Simulation summary

Si: silicon with 2 Na and 1 H added, and 1 Si removed, in charge state −1, structure 5e8800 by DFT-r2SCAN => relative energy (starting structure = 0) 0.38 eV